compound & case & method & remark & result \\
\hline
the aqueous oxidation of the Si-C bond of Si(OSiH3)2(OH)-CH3 (a cluster model of a low-k organosilicate) by peracetic acid & 3 further explicit waters, etchant at 1 mol/L, multistep oxidation & ωB97M-V/SMD//B3LYP-D4 & this method missed its lab check & electronic energy of the pre-reaction complex with respect to the separated reactants -42.8 kJ/mol; E$_{elec}$ rel. to isolated reactants (TS1, Si-O formation, 3 × H transfer) 42.1 kJ/mol; electronic energy of the adduct intermediate relative to the separated reactants 3.1 kJ/mol; electronic energy of the product complex relative to the isolated reactants -387.2 kJ/mol \\
HF attack on Ge(OH)$_3$-OH in water with cleavage of the Ge-O bond & 3 further explicit waters, etchant at 1 mol/L, associative path & ωB97M-V/SMD//B3LYP-D4 & this method missed its lab check & electronic energy of the pre-reaction complex with respect to the separated reactants -33.6 kJ/mol \\
reaction in which the F⁻ anion, accompanied by the NH$_4$⁺ cation, splits the Si–O bond of Si(CH$_3$)$_2$(OH)–OSiH$_3$ (a cluster model of a low-dielectric-constant organosilicate) in water & 3 further explicit waters, etchant at 1 mol/L, its parts already together, associative path & ωB97M-V/SMD//B3LYP-D4 & this method missed its lab check & electronic energy of the pre-reaction complex with respect to the separated reactants -47.4 kJ/mol; ΔE$_{elec}$ of TS1 (Si-F formation) vs. separated reactants -5.7 kJ/mol; electronic energy of the adduct intermediate relative to the separated reactants -14.4 kJ/mol; electronic energy of the second transition state (Si–O bond breaking) with respect to the isolated reactants 2.7 kJ/mol; electronic energy of the product complex relative to the isolated reactants -25.9 kJ/mol \\
aqueous-phase scission of the aluminum–nitrogen bond in Al(NH$_2$)$_2$(NH$_3$)-NHAl(NH$_2$)$_2$(NH$_3$) (a molecular model for AlN) by H$_3$PO$_4$ & 3 further explicit waters, etchant at 1 mol/L, a path on which the metal first binds the new group & ωB97M-V/SMD//B3LYP-D4 & this method missed its lab check; includes the metal's uptake of water; the metal may hold too few waters; forms with a further bridge, which can be much lower, were left out & electronic energy of the pre-reaction complex with respect to the separated reactants -458.2 kJ/mol; ΔE$_{elec}$ of TS1 (Al-O formation) vs. separated reactants -444.8 kJ/mol; INT electronic energy vs. separated reactants (non-water ligand added to metal, target bond unbroken) -507.7 kJ/mol; electronic energy of the second transition state (Al–N bond breaking) with respect to the isolated reactants -443.0 kJ/mol; electronic energy of the product complex relative to the isolated reactants -543.3 kJ/mol \\